First-principles data

MnNi2Ga in P4/mmm, constrained to the MnIr2Ga lattice
functional: r2SCAN+rVV10
magnetization M: 1.32 μB/atom
experiment: unstrained MnNi2Ga (Fm-3m): saturation moment per atom 1.05 μB

ZrMoN in P4/nmm, at 4 gigapascals
functional: HSE06
calculated bandgap energy: 0.00 eV

MoPt2-type WPt2
functional: r²SCAN
a-axis lattice constant: 2.771 Å
unit cell dimension b: 3.957 Å
c: 8.298 Å
ρ: 20.95 g/cm³
average nearest-neighbor distance: 2.729 Å
shortest Pt–X distance (X in the first shell): 2.708 Å

A15 Mo3Sn, under biaxial strain of -2% in the (001) plane
functional: PBEsol
lowest ω_opt(Γ) (< 0 if imaginary): 104.3 cm-1